Calculated properties

At the DFT (LDA) level, zinc-blende SiGe (space group F-43m) shows a relative energy vs. the R$\bar{3}$m polymorph of 6.49 meV atom⁻¹.
According to DFT (PBEsol), Hf1 O4 Sn1 (space group P2$_1$/c) has a relative energy vs. the R$\bar{3}$m polymorph of -98.39 meV atom⁻¹.
At the LAK level, AgCoO$_2$ (silver cobalt oxide) (space group P4/mmm) (remark: not the ground state; doubtful: it includes the strain energy of another functional's geometry) shows a relative energy vs. the R$\bar{3}$m polymorph of 432.4 meV atom⁻¹.
According to PET-OMAD-S (machine-learned potential), SnGe (space group P63/mmc) has a relative energy vs. the R$\bar{3}$m polymorph of 44.52 meV atom⁻¹.